DFT results

r²SCAN gives a-GeSeS (atomic ratio Ge:Se:S = 14:23:63) (remark: a learned potential made the glass) a DC dielectric constant of 5.68.
r2SCAN with HSE06's shift predicts that a-In30Ga10O60 (remark: a learned potential made the glass) has a n at 633 nm of 2.093.